DFT results

Ca2NiCu3Ge4 (P-4m2) by r2SCAN meta-GGA -> energy of formation -0.40 eV/atom
Rb3HgNp3S8 (C2/m) by r²SCAN+rVV10 -> energy of formation -1.57 eV/atom
CuAu3Zn2 (Cmmm) by r2SCAN meta-GGA -> energy of formation -0.17 eV/atom
LaCuAu3 (Cmcm) by r2SCAN meta-GGA -> energy of formation -0.52 eV/atom
LiCeBe2H8 (P-3) by r2SCAN meta-GGA -> energy of formation -0.36 eV/atom
C26H18Br2N2Ni (P-1) by r²SCAN+rVV10 -> energy of formation 0.04 eV/atom
HgCdSe2 (I-42d) by r²SCAN+rVV10 -> energy of formation -0.47 eV/atom
Ba3InRu2O9 (P-3m1) by r2SCAN meta-GGA -> energy of formation -2.14 eV/atom
Y6Zn5Ga (Cmmm) by r2SCAN meta-GGA -> energy of formation -0.44 eV/atom
Y2Pt2Ga3 (C2/m) by r2SCAN meta-GGA -> energy of formation -1.00 eV/atom
HfV2F8 (C2/m) by r²SCAN+U -> energy of formation -3.44 eV/atom
LaCr4Al8 (I4/mmm) by r2SCAN meta-GGA -> energy of formation -0.29 eV/atom
K3CaNi2F9 (P-3m1) by r²SCAN+U -> energy of formation -3.02 eV/atom
SrPtGe (P-6m2) by r2SCAN meta-GGA -> energy of formation -0.91 eV/atom
Sr2BiI (R-3m) by r²SCAN+rVV10 -> energy of formation -1.47 eV/atom
Na2CrNpO6 (P2_1/c) by r²SCAN+U -> energy of formation -2.36 eV/atom